* tetragonal WPt2Cu in No. 123: DFT (r2SCAN) bulk modulus 249 GPa
* tetragonal Ti5Ru4Ga in No. 123: DFT (r2SCAN) (remark: metallic, and in good metals electrons carry most of the heat) bulk over shear modulus 2.03, longitudinal sound speed 6.42 km/s, transverse sound speed 3.50 km/s, mean sound speed 3.90 km/s, Debye temperature 475 K, minimum lattice thermal conductivity 1.2 W/(m K)
* tetragonal ordered Sr0.5Ca0.5Y in No. 99: DFT (r2SCAN) mean Bader charge (Sr) 0.81 e, mean Bader charge (Ca) 0.66 e
* tetragonal CuFeSe2 in No. 111: DFT (r2SCAN) mean electron effective mass 3.10 m_e